DFT results

isolated Pt adatom at the B-type step (triangular microfacet) on Co(0001); RPBE (remark: the adatom is metastable, as it's lower once it enters or rearranges the surface); nearest-neighbour distance to Co at the foot of the step 2.54 Å; QTAIM charge at the foot of the step -0.59 e; Hirshfeld spin moment, absolute value, at the step's foot 0.53 μ_B
diamond-cubic germanium, Bi–S complex (Bi_Ge–S_Ge), at the measured lattice, charge 0, spin 1/2, about Cs symmetry, nucleus: Ge with 4 Ge at 2.45 Å, 6.22 Å from the atom with the most spin; PBEsol on HSE06 geometries (remark: this charge is never the stable one; sensitive to the k-mesh); integrated spin magnetization in the atom's Voronoi volume 0.008 electrons
formation of COOH* and H* from HCOOH* on the Ir(111) slab with EtCp preadsorbed at a surface density of 1.9 nm⁻², A = 1.61 nm²; rev-vdW-DF2 (remark: not checked against measurements); ΔE_rxn (species adsorbed separately) -0.65 eV
Si–H bond breaking by F⁻ attack on Si(SiH3)(SnH3)(OH)-H in water (cluster model for SiGeSn), 3 additional explicit water molecules, 1 M etchant, associative mechanism; LC-ωPBE-D3(BJ)/SMD//B3LYP-D4 (remark: this method missed its lab check; no saddle was found, so a constrained structure stands in for it); G(TS1) − G(separated reactants) for Si–F formation at 25 °C 42.5 kJ/mol